Calculated properties

Within TM, ordered Hf₀.₇₅Zr₀.₂₅O₂ in Amm2 (biaxial ε_∥ = +1%, (001) plane) is found to have a cell volume per atom of 11.2 A^3/atom.

HgTl₂PbBr₄ in C2/m was studied in DFT-PBEsol, where its cell volume per atom equals 32.3 A^3/atom.

SnMg₂F₆ in P6̄2m was studied in DFT (LDA), where its cell volume per atom equals 12.9 A^3/atom.

Al₇Bi₃As₂Sb₂ in R3m was studied in DFT-r2SCAN, where its calculated energy gap equals 0.18 eV.

rock-salt InP in Fm3̄m (+1.6% [110] uniaxial strain) was studied in DFT-r2SCAN, where its N(E) within ~0.2 eV of E_F equals 0.510 states/eV per atom, its avg. Fermi velocity v_F equals 6.894 10⁵ m/s, its strain energy equals 1.979 meV per atom and its uniaxial stress σ (positive in tension) equals 1.834 GPa.

FeIrPt6 in I4/mmm (+2% biaxial strain in the (001) plane) was studied in r2SCAN+SOC, where its N(E) within ~0.2 eV of E_F equals 0.840 states/eV per atom, its largest local spin magnetic moment μ_spin equals 3.446 μB and its largest orbital moment magnitude on any atom equals 0.058 μB.

Ti₃Si₅Ge in C2 (-2.25% [100] uniaxial strain) was studied in DFT-r2SCAN, where its maximum first-shell Si–neighbour separation r_max equals 2.817 Å and its avg. transverse strain ε_T equals 0.288 %.

Mn₂Nb₂Cr₃Ru in Pmmm was studied in DFT-PBEsol (remark: doubtful), where its bulk modulus B equals 191 GPa.

Within r2SCAN+D3(BJ), Hf₃SSeTe₄ in P3m1 (6 GPa) is found to have a volume change of -12.93 %.

TiSn₂S₆ in P3̄1m (at the lattice parameters of HfSn₂S₆) was studied in DFT-r2SCAN, where its calculated energy gap equals 0.34 eV.

Within DFT-PBEsol, Ta₄As₅ in I4/m is found to have a heat of formation of -0.27 eV atom⁻¹.

W₆InSn in Pm3̄ was studied in HSEsol, where its N(E) within ~0.2 eV of E_F equals 0.422 states/eV per atom.

C₅H₅N₃O in P1̄ (8 GPa) was studied in rVV10 (remark: without LO-TO splitting), where its top zone-centre optical mode equals 3439 1/cm.

Within PET-OMAD-S (machine-learned potential), LaRuC2 in Amm2 (remark: without LO-TO splitting) is found to have a top zone-centre optical mode of 1209 1/cm.

SrCaMgPAs in Cmc2₁ (biaxial ε_∥ = +1.2%, (100) plane) was studied in DFT-PBEsol, where its calculated smallest direct gap equals 1.383 eV.

Li₁₀GeP₂S₁₂ in P4₂mc was studied in HSE12s, where its calculated smallest direct gap equals 3.314 eV and its directional harmonic mean hole mass ⟨1/m_h*⟩⁻¹ equals 2.600 m₀.